(10$\bar{1}$0) Cu$_{6}$La$_{2}$Sr surface (space group P6/mmm, #191), 6.4 Å slab by BEEF-vdW (remark: doubtful: it includes the strain energy of another functional's geometry) → surface formation energy 1.05 J/m^2
Au$_{3}$Ga$_{4}$PdY$_{2}$ (space group P$\bar{4}$m2, #115), neutral gold-on-yttrium antisite defect, 30-atom supercell by r²SCAN → mean radial displacement of the defect's first coordination shell (positive outward) 0.007 Å, maximum host-atom displacement Δr$_{max}$ 0.121 Å
Ga5Sb2AsSe3 (space group Pmm2) by r²SCAN → average electron effective mass 0.19 mₑ
(100) AsFeK surface (space group P4/nmm, #129), 3.8 Å slab by GGA-PBEsol → electron work function 2.30 eV
S$_{3}$Sr$_{2}$Zn (space group Pnma, #62), phosphorus on the sulfur site (site 2 of 3), sublattice concentration 1/24 by HSE → lattice parameter a 8.489 Å, cell parameter along the b axis 4.095 Å, c lattice constant 16.42 Å, avg. dopant–NN distance 2.367 Å, volume change per atom 0.299 %
O$_{12}$ScSr$_{4}$Ti$_{3}$ (space group Im$\bar{3}$m, #229), neutral scandium-on-titanium antisite defect, 40-atom supercell by r²SCAN → mean radial displacement of the defect's first coordination shell (positive outward) 0.076 Å, maximum host-atom displacement Δr$_{max}$ 0.078 Å
Cd$_{4}$HgSe$_{8}$Zn$_{3}$ (space group P3m1, #156), antimony on the selenium site (site 4 of 8), sublattice concentration 1/24 by LDA (remark: doubtful: the moment doesn't fit the electron count, so bands are partly filled on this k-mesh) → net spin magnetic moment per cell 0.537 μB, largest atomic spin magnetic moment 0.248 μB
Pb₃SSeTe (space group No. 156), Bi(Se) center (site 2 of 2), 1 out of 6 by r²SCAN → lattice parameter a 4.412 Å, c lattice constant 21.62 Å, ⟨d⟩ from the doped site to its 6 NNs 3.174 Å, volume change per atom 0.662 %
N$_{4}$NbO$_{2}$TaY$_{2}$ (space group C2, #5) by GGA-PBEsol → mean Ta–neighbor distance (6 nearest neighbors) 2.051 Å, mean Nb–neighbor distance (6 nearest neighbors) 2.053 Å
(110) CrIr surface (space group P4/mmm, #123), 5.6 Å slab by GGA-PBEsol (remark: doubtful: the cells may be in different spin or electronic states, so their differences needn't come from the stated change) → surface formation energy 3.44 J/m^2
LiCd2InTe4 (space group I-42m), Mg substituting for In, 1 in 4 by HSE → computed largest energy gap near the Fermi level 1.969 eV, computed highest occupied to lowest unoccupied eigenvalue gap 0.000 eV
(10$\bar{1}$0) Mo$_{3}$W$_{5}$ surface (space group R32, #155), 4.1 Å slab by r²SCAN+SOC → electron work function 4.35 eV